[AM05] fcc Cu, +2% [001] uniaxial strain: density of states within about 0.2 eV of the Fermi level = 0.296 states/eV per atom, mean Fermi velocity = 10.98 10⁵ m/s, Drude plasma energy (mean over directions) = 9.120 eV, Drude plasma energy (in the basal plane) = 9.114 eV, Drude plasma energy (along c) = 9.134 eV, resistivity times mean free path, ρλ (mean over directions) = 6.533 10⁻¹⁶ Ω m² [observed: unstrained Cu (Fm-3m): plasma energy 8.76 eV (Drude fit to optical data), plasma energy 9.3 eV (bulk), plasma energy 9 eV (approximate, Drude plasma energy)]
[rev-vdW-DF2] Ta2P3 [P-6m2], in the unit cell of Mo2P3: density of states within about 0.2 eV of the Fermi level = 0.564 states/eV per atom
[r2SCAN meta-GGA] Hf2SnAs3 [P-4m2], on the lattice of Hf2GeAs3: density of states within about 0.2 eV of the Fermi level = 0.240 states/eV per atom, Drude plasma energy (mean over directions) = 4.206 eV, Drude plasma energy (in the basal plane) = 4.937 eV, Drude plasma energy (along c) = 2.080 eV, resistivity times mean free path, ρλ (mean over directions) = 22.40 10⁻¹⁶ Ω m², resistivity times mean free path, ρλ (in the basal plane) = 17.73 10⁻¹⁶ Ω m²
[DFT (PBEsol)] Hf4In2CO [P-3m1], in the unit cell of Ti4In2CO: density of states within about 0.2 eV of the Fermi level = 0.410 states/eV per atom
[r2SCAN meta-GGA] PtAl4Si [P4/mmm]: density of states within about 0.2 eV of the Fermi level = 0.244 states/eV per atom, Drude plasma energy (mean over directions) = 4.635 eV, Drude plasma energy (in the basal plane) = 4.713 eV, Drude plasma energy (along c) = 4.476 eV, resistivity times mean free path, ρλ (mean over directions) = 19.36 10⁻¹⁶ Ω m², resistivity times mean free path, ρλ (in the basal plane) = 18.94 10⁻¹⁶ Ω m²
[DFT (PBEsol)] Ti5WC3 [P3m1] (remark: doubtful): density of states within about 0.2 eV of the Fermi level = 0.797 states/eV per atom
[rMS-RPBEl] Y3Au2Ga [P4/mmm], +1.5% strain along [100], no Poisson relaxation: density of states within about 0.2 eV of the Fermi level = 0.553 states/eV per atom, energy relative to the unstrained cell = 1.845 meV/atom, uniaxial stress, positive in tension = 1.616 GPa
[HSE06 hybrid DFT] BiAlPAs [P-4m2], on the lattice of TlAlPAs: density of states within about 0.2 eV of the Fermi level = 0.130 states/eV per atom
[r2SCAN meta-GGA] Sc2Si [Cmcm]: density of states within about 0.2 eV of the Fermi level = 0.502 states/eV per atom, Drude plasma energy (mean over directions) = 1.681 eV, resistivity times mean free path, ρλ (mean over directions) = 51.15 10⁻¹⁶ Ω m²
[TM] La2AlCd [P4/mmm], in the unit cell of La2InCd: density of states within about 0.2 eV of the Fermi level = 0.860 states/eV per atom, mean Fermi velocity = 2.687 10⁵ m/s
[HSE06 hybrid DFT] HfAu2 [I4/mmm]: density of states within about 0.2 eV of the Fermi level = 0.358 states/eV per atom, mean Fermi velocity = 3.302 10⁵ m/s
[LDA (VWN)] Mo2IrSi3 [P4/mmm], biaxial ε∥ = +1%, (110) plane: density of states within about 0.2 eV of the Fermi level = 0.632 states/eV per atom